Ni3Si [Pm-3m], at 5 GPa
functional: DFT-PBEsol
volume: 10.2 Å³ per atom

MoC2 [P6222]
functional: rSCAN
density of states within about 0.2 eV of the Fermi level: 0.358 states/eV per atom

perovskite KTaO3, -2.4% biaxial strain in the (001) plane
functional: DFT-PBEsol
remark: without LO-TO splitting
highest zone-center phonon frequency: 630 cm⁻¹
measured: unstrained KTaO3 (cubic perovskite, Pm-3m): highest zone-centre phonon = 838 cm⁻¹ (232 K, infrared reflectance)

SiGe5N8 [Pm], +3% biaxial strain in the (001) plane
functional: PET-OMat-S (machine-learned potential)
energy relative to the unstrained cell: 22.55 meV/atom
mean in-plane stress, positive in tension: 9.483 GPa

GaAlWO6 [P-42_1m]
functional: PET-MAD-S 1.6 (machine-learned potential)
remark: without LO-TO splitting
highest zone-center phonon frequency: 869 cm⁻¹

ZrMoN2 [R-3m], -1.5% biaxial strain in the (10-10) plane
functional: DFT-PBE
strain normal to the (10-10) plane: 1.846 %

Mn2PCl [P3m1], spins alternating (0001) planes
functional: DFT-PBEsol
volume: 14.3 Å³ per atom

B5N2P3 [Imm2], +3% biaxial strain in the (010) plane, other dimensions held
functional: HSE06@PBE
theoretical smallest direct gap: 1.687 eV

Na2HCl [R-3m], -1.6% biaxial strain in the (0001) plane
functional: PBE0@PBE
theoretical smallest direct gap: 6.010 eV

BiCrO3 [R32]
functional: DFT-r2SCAN
net magnetic moment: 0.60 μB per atom
measured: BiCrO3 (C2/c): saturation moment per atom = 0.01 μB (in a saturating field, approximate weak net moment of antiferromagnet, below 120 K)

Cs2TaNbO6 [P4/mmm]
functional: MACE-MPA-0 (machine-learned potential)
volume: 14.4 Å³ per atom

ordered ReS1.25Se0.75 [Pm], -1.5% biaxial strain in the (001) plane
functional: PBE+D3(BJ)
volume: 18.0 Å³ per atom